First-principles data

Formula & Symmetry & System & Functional & Remark & Surface energy [J/m2] \\
\hline
Co$_3$Si (0001) surface & P6$_3$/mmc, no. 194 & thickness t = 7.8 Å & PBE & doubtful: it includes the strain energy of another functional's geometry & 2.3 \\